Calculated properties

r2SCAN gives the (010) surface of Hg$_{5}$SeTe$_{4}$ [Cm, monoclinic] (t$_{film}$ = 9.1 Å) a shortest interatomic distance d$_{min}$ of 2.597 Å.

PBEsol gives intermetallic Cu$_{7}$Al$_{3}$ [C2/m, monoclinic] a shortest interatomic distance d$_{min}$ of 2.503 Å.

HSE06 predicts that Cd$_{5}$STe$_{4}$ [Cm, monoclinic] has a shortest interatomic distance d$_{min}$ of 2.563 Å.

r2SCAN gives MgSn$_{5}$Te$_{6}$ (magnesium tin telluride) [C2/m, monoclinic] a shortest interatomic distance d$_{min}$ of 3.040 Å.

HSE06 gives SrCa$_{5}$S$_{6}$ (strontium calcium sulfide) [C2/m, monoclinic] a shortest interatomic distance d$_{min}$ of 2.815 Å.

r2SCAN predicts that La2PdAl2 [C2/m] has a shortest interatomic distance d$_{min}$ of 2.570 Å.

r2SCAN predicts that CoRhAs$_{2}$ (cobalt rhodium arsenide) [P2$_{1}$/m, monoclinic] has a shortest interatomic distance d$_{min}$ of 2.282 Å.

HSE06 gives GaNbO$_{4}$ (gallium niobium oxide) [P2/c, monoclinic] a shortest interatomic distance d$_{min}$ of 1.883 Å.

r2SCAN gives LiVSi$_{2}$O$_{6}$ pyroxene a shortest interatomic distance d$_{min}$ of 1.599 Å.

HSE06 gives Cd3SSeTe [Cc] a shortest interatomic distance d$_{min}$ of 2.548 Å.

r2SCAN gives intermetallic Pd$_{3}$Ag$_{2}$Sn [P2/m, monoclinic] a shortest interatomic distance d$_{min}$ of 2.714 Å.

r2SCAN predicts that Nb$_{2}$CoSi$_{2}$ (niobium cobalt silicide) [C2/m, monoclinic] has a shortest interatomic distance d$_{min}$ of 2.194 Å.